monocation [Ba(NO3)(H2O)8]⁺ in water solution, capped square antiprismatic, singlet, ligand bound by 1 O; ligand, in any protonation state: nitrate / B3LYP-D4/C-PCM with 12 explicit outer waters / average distance between Ba and the ligand's coordinating O 2.906 Å / average Ba–OH₂ bond length 2.892 Å / number of hydrogen bonds donated to outer-sphere water molecules 14 / number of hydrogen bonds donated to the solute by outer-shell water molecules 9